Computed values

rhombohedral Zr2N2ICl in #160 was studied in r²SCAN+rVV10, averaged at 300 K, where its average hole effective mass equals 0.69 m0.

orthorhombic SnNa2Se3 in #36 was studied in r²SCAN+rVV10, where its V/N equals 30.4 Å3/atom.

trigonal GaNH2 in #156 was studied in r²SCAN+D4, where its formation energy from the elements equals -0.36 eV/atom.

Within r²SCAN, KNb2O5 in Cmmm is found to have a V/N of 12.5 Å3/atom.